When CrPTe3 (space group C2/m) is calculated with hybrid DFT (HSE06), the computed bandgap is 0.32 eV. When AlB6O18ScSr6 (space group R-3) is calculated with r²SCAN0, the net magnetic moment μ is 0.00 μB/atom.